Simulation summary

## clean anatase TiO2(101) surface, C atom (bonded to 2 C and N) of intact adsorbed aniline, surface coverage 0.86 nm⁻²
r2SCAN+rVV10 results
shortest bond length C-C: 1.39 Å
longest bond length C-C: 1.40 Å
bond length C-N: 1.43 Å
height above the adsorbate-free surface's top heavy atom: 2.0 Å